## Zr$_{3}$InN$_{2}$ (P6$_{3}$/mmc), neutral v$_\text{Zr}$ (3-fold site), 36-atom cell, from the pure elements
r²SCAN+D3(BJ)-ATM results
defect formation energy: 2.69 eV

## LaIr$_{3}$Zn$_{2}$ (P6/mmm), neutral B$_\text{i}$, 36-atom cell, from the pure elements
PET-MAD-S 1.6 (machine-learned potential) results
defect formation energy: -0.17 eV

## BaIrZnIn (R3m), neutral Ba vacancy, 32-atom cell, from the pure elements
MACE-MPA-0 (machine-learned potential) results
defect formation energy: 2.14 eV

## PbTi$_{2}$O$_{5}$ (Pmmn), neutral v$_\text{Pb}$, 32-atom cell, from the pure elements
DFT-HSE06 results
defect formation energy: 4.43 eV

## Ta2W2S3Se5 (P3m1), neutral S vacancy (site 2 of 3), 36-atom cell, from the pure elements
r²SCAN+rVV10 results
defect formation energy: 4.04 eV

## InAl$_{2}$BP$_{4}$ (R3m), neutral P$_\text{Al}$ (site 1 of 2), 32-atom cell, from the pure elements
DFT-r2SCAN results
defect formation energy: 3.24 eV

## SrMg$_{5}$Bi$_{4}$ (P$\bar{3}$m1), neutral v$_\text{Bi}$ (4-fold site), 40-atom cell, from the pure elements
DFT (LDA) results
remark: doubtful: it includes the strain energy of another functional's geometry
defect formation energy: 2.74 eV

## Hf$_{2}$Se$_{3}$Te (Pm), neutral O$_\text{i}$, 24-atom cell, from the pure elements
r²SCAN+D3(BJ) results
remark: doubtful
defect formation energy: -2.14 eV

## LaBiO$_{3}$ (R$\bar{3}$), neutral v$_\text{Bi}$, 30-atom cell, from the pure elements
optB88-vdW results
remark: doubtful: it includes the strain energy of another functional's geometry
defect formation energy: 4.67 eV

## Sn$_{2}$Si$_{4}$C$_{3}$Ge$_{3}$ (Pm), neutral v$_\text{Si}$ (site 3 of 4), 24-atom cell, from the pure elements
r²SCAN+rVV10 results
defect formation energy: 0.02 eV

## Ga$_{3}$AlAs$_{4}$ (R3m), neutral v$_\text{Ga}$ (site 6 of 6), 48-atom cell, from the pure elements
DFT-PBEsol results
remark: doubtful
defect formation energy: 3.26 eV

## TiMo$_{6}$Co (C2/m), neutral v$_\text{Mo}$ (next to 3 Co, 10 Mo and 1 Ti), 24-atom cell, from the pure elements
DFT-HSE06 results
remark: doubtful: it includes the strain energy of another functional's geometry
defect formation energy: 3.19 eV

## Y2Cu2P3 (P-1), neutral P-on-Cu antisite (site 2 of 2), 28-atom cell, from the pure elements
PET-OMat-S (machine-learned potential) results
defect formation energy: 2.15 eV

## Sc$_{2}$GaAlN$_{4}$ (C2/m), neutral v$_\text{N}$ (next to 2 Al, 1 Ga and 3 Sc), 32-atom cell, from the pure elements
BLYP results
remark: doubtful: it includes the strain energy of another functional's geometry
defect formation energy: 3.43 eV

## Zr$_{2}$PdNiCu$_{2}$Ga$_{2}$ (P$\bar{4}$m2), neutral v$_\text{Ni}$, 32-atom cell, from the pure elements
GAM results
remark: doubtful: it includes the strain energy of another functional's geometry
defect formation energy: 1.85 eV

## Fe$_{2}$Co$_{3}$ (I4/mmm), neutral Co$_\text{Fe}$, 25-atom cell, Fe-rich
DFT-r2SCAN results
remark: doubtful: it includes the strain energy of another functional's geometry
defect formation energy: 0.76 eV

## CaRh$_{3}$Ga$_{2}$ (P6/mmm), neutral v$_\text{Rh}$, 36-atom cell, from the pure elements
DFT-HSE06 results
remark: doubtful: it includes the strain energy of another functional's geometry
defect formation energy: 1.57 eV

## Ti$_{2}$InGa (P4/mmm), neutral v$_\text{Ti}$, 32-atom cell, from the pure elements
r²SCAN+D3(BJ)-ATM results
defect formation energy: 1.75 eV

## Cd$_{3}$ZnSe$_{2}$Te$_{2}$ (Pmm2), neutral Cd$_\text{Te}$ (next to 4 Cd), 32-atom cell, from the pure elements
DFT (LDA) results
remark: doubtful: it includes the strain energy of another functional's geometry
defect formation energy: 2.52 eV

## CaNi$_{5}$Al$_{7}$ (Imm2), neutral Al$_\text{Ni}$ (next to 6 Al and 4 Ni), 26-atom cell, from the pure elements
optB86b-vdW results
remark: doubtful: it includes the strain energy of another functional's geometry
defect formation energy: -0.09 eV

## W$_{3}$MoGe$_{2}$Si$_{6}$ (Pm), neutral v$_\text{Si}$ (next to 1 Mo, 5 Si and 4 W), 24-atom cell, from the pure elements
DFT-r2SCAN results
defect formation energy: 2.82 eV

## Mg$_{2}$Pb$_{4}$S$_{5}$Se (Pmm2), neutral v$_\text{S}$ (site 2 of 5), 24-atom cell, from the pure elements
DFT-r2SCAN results
defect formation energy: 2.77 eV

## Zr$_{2}$TiRh$_{3}$ (Immm), neutral Zr$_\text{i}$, 36-atom cell, from the pure elements
SevenNet-l3i5 (machine-learned potential) results
defect formation energy: 2.96 eV

## Hf2Pt2AlSb (Fdd2), neutral Hf-on-Pt antisite, 24-atom cell, from the pure elements
r²SCAN+rVV10 results
remark: doubtful: it includes the strain energy of another functional's geometry
defect formation energy: 7.08 eV

## IrRhNiAl$_{3}$ (P3m1), neutral v$_\text{Ni}$, 36-atom cell, from the pure elements
DFT-HSE06 results
remark: doubtful: it includes the strain energy of another functional's geometry
defect formation energy: 0.56 eV

## Ga4N3P (I-42m), neutral P vacancy, 32-atom cell, from the pure elements
DFT-HSE06 results
remark: doubtful: it includes the strain energy of another functional's geometry
defect formation energy: 3.21 eV

## In$_{3}$Ga$_{2}$AlAs$_{6}$ (Pmm2), neutral v$_\text{As}$ (site 2 of 4), 24-atom cell, from the pure elements
DFT-r2SCAN results
defect formation energy: 3.03 eV

## Sc$_{8}$CN$_{3}$S$_{3}$ (R$\bar{3}$m), neutral v$_\text{N}$, 30-atom cell, from the pure elements
MACE-MPA-0 (machine-learned potential) results
defect formation energy: 4.32 eV

## TiRhP (P31m), neutral Ti$_\text{Rh}$, 27-atom cell, from the pure elements
PET-MAD-S 1.6 (machine-learned potential) results
defect formation energy: 0.28 eV

## TiRuO$_{3}$ (R$\bar{3}$), neutral B$_\text{i}$, 40-atom cell, from the pure elements
DFT-HSE06 results
remark: doubtful: it includes the strain energy of another functional's geometry
defect formation energy: 2.65 eV

## Ti$_{5}$Co$_{2}$ (C2/c), neutral Co$_\text{i}$, 28-atom cell, Co-rich
DFT-HSE06 results
remark: doubtful: it includes the strain energy of another functional's geometry
defect formation energy: 0.60 eV

## ScZnSn (Pnma), neutral v$_\text{Zn}$, 24-atom cell, from the pure elements
MACE-MPA-0 (machine-learned potential) results
defect formation energy: 0.09 eV